TaFeIr₂ (I-4m2)
functional: WC
remark: not the ground state
N(E) within ~0.2 eV of E_F: 1.124 states/eV per atom
average Fermi velocity: 2.447 10⁵ m/s
spin polarization around the Fermi energy: 1.94 %
largest local spin magnetic moment μ_spin: 2.095 μB

NbRhPtZn (I-4m2)
functional: r²SCAN+SOC
N(E) within ~0.2 eV of E_F: 0.365 states/eV per atom
average Fermi velocity: 3.191 10⁵ m/s

Hf₃Zn (P4/mmm)
functional: LAK
N(E) within ~0.2 eV of E_F: 0.840 states/eV per atom
average Fermi velocity: 3.209 10⁵ m/s

Zr2Cu2Ag2InAl (P-4m2)
functional: r²SCAN+SOC
N(E) within ~0.2 eV of E_F: 0.336 states/eV per atom

CsVTe₃ (C222₁)
functional: LDA
N(E) within ~0.2 eV of E_F: 0.281 states/eV per atom

Sc₂IrNi₃ (R-3m)
functional: HSE06
N(E) within ~0.2 eV of E_F: 0.569 states/eV per atom
arithmetic mean of the Voigt and Reuss shear moduli: 59.66 GPa
Hill-averaged Young's modulus: 160.4 GPa
stiffness matrix element C11: 260.4 GPa
stiffness matrix element C12: 141.5 GPa
stiffness matrix element C13: 119.6 GPa

SrPt₃Si₂ (P6/mmm), at the lattice parameters of SrPt₃Ga₂
functional: HSEsol+SOC
N(E) within ~0.2 eV of E_F: 0.371 states/eV per atom

CaPdAg₄ (F-43m)
functional: OFR2
N(E) within ~0.2 eV of E_F: 0.261 states/eV per atom

Mo₂AuC (R3m)
functional: optPBE-vdW
N(E) within ~0.2 eV of E_F: 0.800 states/eV per atom
average Fermi velocity: 3.083 10⁵ m/s

WSi (P4/nmm), +2% [100] uniaxial strain, lateral dimensions fixed
functional: OFR2
N(E) within ~0.2 eV of E_F: 0.263 states/eV per atom
average Fermi velocity: 4.482 10⁵ m/s
strain-induced change in total energy: 6.259 meV per atom
uniaxial stress (tension positive): 7.246 GPa

FeN2 (Pnnm), on the lattice of RuN2
functional: PBEsol
N(E) within ~0.2 eV of E_F: 1.172 states/eV per atom
spin polarization around the Fermi energy: -61.18 %
largest local spin magnetic moment μ_spin: 1.667 μB

TiSn (P6₃/mmc), at the lattice parameters of TiGe
functional: vdW-DF-C09
N(E) within ~0.2 eV of E_F: 0.683 states/eV per atom
average Fermi velocity: 2.822 10⁵ m/s

ordered Si₀.₅Ge₀.₁₂₅Sn₀.₃₇₅ (R3m)
functional: TM
N(E) within ~0.2 eV of E_F: 0.186 states/eV per atom

La₂PdCuGe₂ (P-6m2), [1-100] axis strained uniaxially by +2.4%
functional: MS-PBEl
N(E) within ~0.2 eV of E_F: 0.594 states/eV per atom

Ta₂TiSi₂C₅ (P3m1), (11-20)-plane biaxial strain: -4.5%
functional: WC
N(E) within ~0.2 eV of E_F: 0.242 states/eV per atom

Hf₂Ta₃N₄ (P-3m1), at the lattice parameters of Hf₂Zr₃N₄
functional: HSE06
N(E) within ~0.2 eV of E_F: 0.284 states/eV per atom